Calculated properties

* Ti2NbMo3 [Amm2], (010) surface, 8.7 Å film: DFT (r2SCAN) work function 4.37 eV